Calculations on Ga substituting for In in Sc2InSe (space group R-3m) (1 in 7) with LDA yield a DOS within ~0.4 eV of E_F of 0.516 states/eV per atom. Calculations on monoclinic CsKAl₂Te₄ (space group C2) with HSE (remark: doubtful: the cell and its end members may not have kept one structure) yield a ΔE_mix vs. C2/c CsAlTe₂ and C2/c KAlTe₂ of 11.69 meV/atom.